Within LAK on r²SCAN geometries, an O atom (neighbours Ga at 1.84 Å (which has 5 O), Ga at 1.85 Å (3 O), Zn at 2.04 Å (5 O); 3.39 Å from the defect) at an O vacancy with two H 2.3 and 2.4 Å away (charge +1; as H2; the missing O was bonded to 3 Ga; the metals nearest to the vacant site are Ga at 1.7 Å, Ga at 2.6 Å, Ga at 2.8 Å, Ga at 2.9 Å and Ga at 3.4 Å) in amorphous Ga-Zn oxide (Ga:Zn = 5:1) (remark: a learned potential made the glass; this form is never the stable one in HSE06) is found to have a site-projected s spin magnetisation (PAW sphere) of 0.007 electrons and an atomic p spin population (PAW sphere) of 0.070 electrons.

Within LAK on r²SCAN geometries, an In atom (neighbours O at 2.10, 2.13, 2.16, 2.17 and 2.47 Å; nearest metal Ga at 2.96 Å; 2.15 Å from the defect) with the most spin in its sphere at an O vacancy with one H 2.9 Å away (charge 0; as H on metal; the missing O was bonded to 3 In and 1 Ga; the metals nearest to the vacant site are In at 1.8 Å, In at 2.2 Å, Ga at 2.2 Å, In at 3.4 Å and In at 3.6 Å) in InGaZnO₄ in the amorphous phase (remark: a learned potential made the glass; it may ionize in a larger cell; this form is never the stable one in HSE06) is found to have a site-projected s spin magnetisation (PAW sphere) of 0.064 electrons, an atomic p spin population (PAW sphere) of 0.049 electrons and an on-site d spin population (PAW sphere) of 0.011 electrons.

Within HSE06 on r²SCAN geometries, an In atom (neighbours O at 2.05, 2.06, 2.06, 2.27 and 2.57 Å; H at 2.20 Å; nearest metal Ga at 3.18 Å; 2.2 Å from the defect) at an O vacancy holding one H (charge 0; as H on metal; the missing O was bonded to 1 In and 2 Ga; nearest metals Ga at 1.7 Å, Ga at 1.9 Å, In at 2.4 Å, Ga at 3.4 Å and Zn at 3.5 Å) in In-Ga-Zn oxide (amorphous, 1:4:1 metal atomic ratio) (remark: a learned potential made the glass; it may ionize in a larger cell; this form is never the stable one in HSE06) is found to have a site-projected s spin magnetisation (PAW sphere) of 0.010 electrons, an atomic p spin population (PAW sphere) of 0.009 electrons and an on-site d spin population (PAW sphere) of 0.003 electrons.

Within DFT (r2SCAN), an O atom (neighbours Zn at 1.99 Å (which has 4 O), Zn at 2.02 Å (4 O), In at 2.11 Å (3 O), In at 2.19 Å (6 O); 3.36 Å from the defect) at an O vacancy holding one H (charge 0; as H on metal; the missing O was bonded to 2 In and 2 Zn; nearest metals In at 1.7 Å, In at 2.1 Å, Zn at 2.5 Å, Zn at 2.7 Å and Zn at 2.9 Å) in In-Ga-Zn oxide (amorphous, 5:1:6 metal atomic ratio) (remark: a learned potential made the glass; it may ionize in a larger cell; this form is never the stable one in HSE06) is found to have a site-projected s spin magnetisation (PAW sphere) of 0.005 electrons and an atomic p spin population (PAW sphere) of 0.056 electrons.

A Zn atom (neighbours O at 1.89, 1.94, 1.97 and 2.22 Å; nearest metal Zn at 2.92 Å; 6.52 Å from the defect) at an O vacancy holding one H (charge 0; as H on metal; the missing O was bonded to 2 Ga and 1 Zn; nearest metals Ga at 1.7 Å, Zn at 2.0 Å, Ga at 2.9 Å, Zn at 3.0 Å and Zn at 3.3 Å) in amorphous Ga-Zn oxide (Ga:Zn = 1:5) was studied in HSE06 on r²SCAN geometries (remark: a learned potential made the glass; it may ionize in a larger cell; this form is never the stable one in HSE06), where its site-projected s spin magnetisation (PAW sphere) equals 0.004 electrons, its atomic p spin population (PAW sphere) equals 0.002 electrons and its on-site d spin population (PAW sphere) equals 0.001 electrons.

A Ga atom (neighbours O at 1.87, 1.89, 1.95 and 2.00 Å; nearest metal Ga at 2.68 Å; 3.56 Å from the defect) at an O vacancy holding one H (charge 0; as H on metal; the missing O was bonded to 1 Ga and 3 Zn; nearest metals Zn at 1.5 Å, Ga at 2.0 Å, Zn at 2.5 Å, Ga at 3.1 Å and Zn at 3.1 Å) in In-Ga-Zn oxide (amorphous, 1:3:6 metal atomic ratio) was studied in HSE06 on r²SCAN geometries (remark: a learned potential made the glass; this form is never the stable one in HSE06), where its site-projected s spin magnetisation (PAW sphere) equals 0.020 electrons, its atomic p spin population (PAW sphere) equals 0.039 electrons and its on-site d spin population (PAW sphere) equals 0.019 electrons.

Within LAK on r²SCAN geometries, an In atom (neighbours O at 2.09, 2.11, 2.16 and 2.28 Å; nearest metal Ga at 2.81 Å; 3.17 Å from the defect) with the most spin in its sphere at an O vacancy (charge +1; the missing O was bonded to 2 In, 1 Ga and 1 Zn; nearest metals Ga at 2.2 Å, Zn at 2.2 Å, In at 2.4 Å, In at 2.7 Å and In at 3.2 Å) in In-Ga-Zn oxide (amorphous, 2:1:1 metal atomic ratio) (remark: a learned potential made the glass; this form is never the stable one in HSE06) is found to have a site-projected s spin magnetisation (PAW sphere) of 0.131 electrons, an atomic p spin population (PAW sphere) of 0.078 electrons and an on-site d spin population (PAW sphere) of -0.001 electrons.

Within DFT (r2SCAN), a Zn atom (neighbours O at 1.88, 1.88 and 1.91 Å; nearest metal Ga at 2.75 Å; 1.91 Å from the defect) at an O vacancy (charge +1; the missing O was bonded to 2 Ga and 1 Zn; nearest metals Ga at 1.8 Å, Zn at 1.9 Å, Ga at 2.2 Å, Ga at 2.7 Å and Zn at 3.3 Å) in amorphous Ga-Zn oxide (Ga:Zn = 2:1) (remark: a learned potential made the glass; this form is never the stable one in HSE06) is found to have a site-projected s spin magnetisation (PAW sphere) of 0.010 electrons, an atomic p spin population (PAW sphere) of 0.031 electrons and an on-site d spin population (PAW sphere) of 0.025 electrons.

A Zn atom (neighbours O at 1.88, 1.90, 2.14 and 2.16 Å; nearest metal Ga at 2.85 Å; 5.14 Å from the defect) at an O vacancy holding one H (charge 0; as H on metal; the missing O was bonded to 3 In; nearest metals In at 2.1 Å, In at 2.2 Å, In at 2.3 Å, Ga at 3.0 Å and Zn at 3.4 Å) in In-Ga-Zn oxide (amorphous, 4:2:3 metal atomic ratio) was studied in LAK on r²SCAN geometries (remark: a learned potential made the glass; it may ionize in a larger cell; this form is never the stable one in HSE06), where its site-projected s spin magnetisation (PAW sphere) equals 0.002 electrons, its atomic p spin population (PAW sphere) equals 0.002 electrons and its on-site d spin population (PAW sphere) equals 0.005 electrons.